First-principles data

At the r2SCAN level, a neutral Ni-on-Cu antisite in Pd6NiCu (P4/mmm) (32-atom cell) shows an average displacement of first-nearest-neighbor atoms away from the defect site of -0.006 Å. According to r2SCAN, a neutral vacant Si site (VSi) (next to 3 Al and 6 Y) in YAlSi (#157) (27-atom supercell) has an average displacement of first-nearest-neighbor atoms away from the defect site of -0.020 Å and a maximum host-atom displacement of 0.083 Å. According to r2SCAN+D3(BJ), a neutral vacant Sn site (VSn) (site 1 of 2) in Sn4PtS10 (#164) (45-atom supercell) has an average displacement of first-nearest-neighbor atoms away from the defect site of 0.058 Å and a maximum host-atom displacement of 0.943 Å. At the HSE06+D3 level, a neutral Se antisite on the S site (SeS) (site 3 of 3) in ordered W0.25Mo0.75S0.75Se1.25 (#1) (24-atom supercell) shows an average displacement of first-nearest-neighbor atoms away from the defect site of 0.021 Å and a maximum host-atom displacement of 0.030 Å. At the r2SCAN level, a neutral Ga vacancy (next to 2 P and 2 Sb) in Ga8P5Sb3 (R3) (32-atom cell) shows an average displacement of first-nearest-neighbor atoms away from the defect site of -0.109 Å and a maximum host-atom displacement of 0.403 Å. According to r2SCAN, a neutral vacant P site (VP) (next to 2 Sc and 4 Y) in Y4ScP5 (#87) (30-atom supercell) has an average displacement of first-nearest-neighbor atoms away from the defect site of 0.090 Å and a maximum host-atom displacement of 0.200 Å. According to r2SCAN, a neutral Mg antisite on the Pt site (MgPt) in MgZr3Pt2PdAl2 (#8) (27-atom supercell) has an average displacement of first-nearest-neighbor atoms away from the defect site of 0.099 Å and a maximum host-atom displacement of 0.257 Å. At the r2SCAN level, a neutral vacant Sn site (VSn) (site 1 of 2) in Ir5In2Sn5 (#107) (36-atom supercell) shows an average displacement of first-nearest-neighbor atoms away from the defect site of 0.045 Å and a maximum host-atom displacement of 0.210 Å. At the HSE06 level, a neutral Ga-on-In antisite in InGaAl3N5 (Imm2) (50-atom cell) shows an average displacement of first-nearest-neighbor atoms away from the defect site of -0.151 Å and a maximum host-atom displacement of 0.151 Å. At the r2SCAN level, a neutral vacant O site (VO) (site 1 of 4) in HfGe3O8 (#10) (48-atom supercell) shows an average displacement of first-nearest-neighbor atoms away from the defect site of 0.020 Å and a maximum host-atom displacement of 0.243 Å. At the r2SCAN+D3(BJ) level, a neutral Te vacancy (site 1 of 4) in HfZrSe2Te2 (Pm) (24-atom cell) shows an average displacement of first-nearest-neighbor atoms away from the defect site of 0.312 Å and a maximum host-atom displacement of 0.426 Å. At the r2SCAN level, a neutral vacant Cu site (VCu) in Sr3Sc2Cu2O5Se2 (#139) (28-atom supercell) shows an average displacement of first-nearest-neighbor atoms away from the defect site of -0.015 Å and a maximum host-atom displacement of 0.265 Å. According to r2SCAN, a neutral vacant Al site (VAl) (site 1 of 2) in ScGa3Al2N6 (#146) (48-atom supercell) has an average displacement of first-nearest-neighbor atoms away from the defect site of 0.220 Å and a maximum host-atom displacement of 0.368 Å. At the r2SCAN level, a neutral Ba vacancy (site 2 of 3) in Ba3MgTaNbO9 (P3m1) (30-atom cell) shows an average displacement of first-nearest-neighbor atoms away from the defect site of 0.029 Å and a maximum host-atom displacement of 0.094 Å. At the r2SCAN level, a neutral vacant Co site (VCo) (site 3 of 3) in Ti3Nb3Co7 (#160) (52-atom supercell) (remark: doubtful) shows an average displacement of first-nearest-neighbor atoms away from the defect site of -0.024 Å and a maximum host-atom displacement of 0.100 Å. At the r2SCAN level, a neutral Te vacancy in Cs2Mn3Te4 (Ibam) (36-atom cell) (remark: not the ground state) shows an average displacement of first-nearest-neighbor atoms away from the defect site of -0.315 Å and a maximum host-atom displacement of 0.599 Å.